DFT results

formula & symmetry & system & theory & remark & result \\
\hline
NbCl$_3$I & C2/m & tellurium-on-chlorine substitution (Te$_{Cl}$) (2-fold site), 1 out of 18 & WC & doubtful: it includes the strain energy of another functional's geometry & substitution energy E$_{sub}$ 2.31 eV \\
Al$_7$P$_6$As & Imm2 & neutral aluminum vacancy (V$_{Al}$) (site 2 of 4), 28-atom supercell & SCAN+rVV10 & doubtful: the moment doesn't fit the electron count, so bands are partly filled on this k-mesh & net μ$_{spin}$ per cell 1.345 Bohr magnetons; maximum local spin moment 0.225 Bohr magnetons \\
Mn6GeSn & Pm-3 & - & SevenNet-0 (machine-learned potential) & - & mean atomic volume 12.9 Å³ per atom \\
Ca$_3$Bi$_2$Sb & P$\bar{3}$1m & - & DFT (r2SCAN) & - & lattice parameter a 8.372 Å; lattice parameter c 6.749 Å \\
Ti$_5$Zn$_4$Al & P4/mmm & - & PET-OMat-S (machine-learned potential) & - & enthalpy of formation -0.25 eV atom⁻¹ \\
Ta$_5$Cr & Cmmm & (100) face, d$_{slab}$ = 9.2 Å & hybrid DFT (HSE06) & doubtful: it includes the strain energy of another functional's geometry & γ$_{surf}$ 2.61 J m-2 \\
Ti$_6$O & C2/m & lead-on-titanium substitution (Pb$_{Ti}$), 1 out of 24 & DFT (r2SCAN) & - & electronic density of states near the Fermi level (within about 0.4 eV) 0.875 states/eV per atom \\
Zn$_3$Al & I4/mmm & germanium-on-aluminum substitution (Ge$_{Al}$), 1 out of 8 & DFT (r2SCAN) & - & substitution energy E$_{sub}$ 0.52 eV \\
tetragonal Pt$_3$Al & P4/mbm & zirconium-on-aluminum substitution (Zr$_{Al}$), 1 out of 8 & hybrid DFT (HSE06) & - & electronic density of states near the Fermi level (within about 0.4 eV) 0.454 states/eV per atom \\
Y$_2$PoTe & P4/mmm & - & optB86b-vdW & - & mean atomic volume 29.9 Å³ per atom \\
NiCu$_2$Al & P4/mmm & zinc-on-aluminum substitution (Zn$_{Al}$), dopant: Zn, 12.5% & AM05 & - & electronic density of states near the Fermi level (within about 0.4 eV) 0.409 states/eV per atom \\
Ir$_2$P$_3$N & P2$_1$ & - & TPSS & doubtful: it includes the strain energy of another functional's geometry & enthalpy of formation -0.24 eV atom⁻¹ \\
RhCo2Ni & P3m1 & (11-20) surface, 7.7 Å film & SevenNet-0 (machine-learned potential) & - & γ$_{surf}$ 2.09 J m-2 \\
Rb$_3$OI & Pm$\bar{3}$m & tellurium-on-iodine substitution (Te$_{I}$), 1 out of 7 & DFT (r2SCAN) & - & net μ$_{spin}$ per cell 1 Bohr magnetons; maximum local spin moment 0.211 Bohr magnetons \\
CeTe2 & P4/nmm & neutral Te vacancy (8-fold site), 24-atom cell & DFT (PBEsol) & doubtful & electronic density of states near the Fermi level (within about 0.4 eV) 2.960 states/eV per atom; net μ$_{spin}$ per cell 5.79 Bohr magnetons \\
CaLa$_2$Pt$_2$ & P4/mbm & (100) face, d$_{slab}$ = 4.0 Å & hybrid DFT (HSE06) & doubtful: it includes the strain energy of another functional's geometry & γ$_{surf}$ 0.92 J m-2 \\